| compound | method | nearest-neighbour Ni_ads–Si_surf distance [Å] | nearest-neighbor distance from adsorbate Ni to surface Ni [Å] | largest Ni-P bond length inside the adsorbate [Å] | largest F-P bond length inside the adsorbate [Å] |
|---|---|---|---|---|---|
| Ni(PF3)2 adsorbed on Ni/Si-terminated NiSi(010) (axes b < a < c) | rev-vdW-DF2 | 2.23 | 2.47 | 2.13 | 1.59 |